Computed values

At the r2SCAN meta-GGA level, tetragonal Ta<sub>4</sub>NiGe in #97 shows a DOS at the Fermi level (SOC included) of 0.49 per eV per atom.
According to r2SCAN meta-GGA, orthorhombic BaPtIn<sub>4</sub> in #63 has a DOS at the Fermi level (SOC included) of 0.35 per eV per atom.
At the r²SCAN+rVV10 level, triclinic AmI<sub>4</sub> in #2 shows a DOS at the Fermi level (SOC included) of 0.53 per eV per atom.
According to r2SCAN meta-GGA, orthorhombic LaPd<sub>5</sub>Sn<sub>2</sub> in #71 has a DOS at the Fermi level (SOC included) of 0.60 per eV per atom.